Calculated properties

Task: estimate the r2SCAN meta-GGA result for Cu2ZnSi in R3m.
Answer: interband ε2 (3 eV) 16 and interband ε2 (5 eV) 7.8

Q: What does r2SCAN+U+rVV10 give for CoVBr6 in No. 12?
A: The electrons per atom (filled shells, Co 3d) is 7.3, the band centre from the valence band top (filled shells, Co 3d) is -3.45 eV, the electrons per atom (filled shells, V 3d) is 3.5, the band centre from the valence band top (filled shells, V 3d) is -2.39 eV, the electrons per atom (filled shells, Br 4p) is 5.3 and the band centre from the valence band top (filled shells, Br 4p) is -1.96 eV.

Task: estimate the r2SCAN meta-GGA result for Tm2CdGe2 in No. 127.
Answer: nearest neighbours (Ge–Ge) 2.49 Å, nearest neighbours (Cd–Ge) 2.86 Å and nearest neighbours (Tm–Ge) 2.90 Å

Q: What does r2SCAN+rVV10 give for Cs2Ce2CdS6 in No. 12?
A: The electron density of states mass is 24 m_e, the effective density of conduction states at 300 K is 3e+21 per cm³, the distance to the next conduction band is 0.00 eV, the hole mass is 4.2 m_e, the hole density of states mass is 9.3 m_e and the effective density of valence states at 300 K is 7.1e+20 per cm³.

Task: estimate the r2SCAN+U+rVV10 result for Mo3I8 in P21/c.
Answer: nearest neighbours (Mo–I) 2.77 Å and nearest neighbours (I–I) 2.80 Å

Q: What does r2SCAN meta-GGA give for fergusonite TbNbO4?
A: The mean electron effective mass is 1.80 m_e.

Task: estimate the r2SCAN+rVV10 result for PdSnS3 in No. 12.
Answer: formation energy -0.41 eV/atom

Task: estimate the r2SCAN meta-GGA result for Ta5Cu in No. 12.
Answer: elastic constant (C46) -0.1 GPa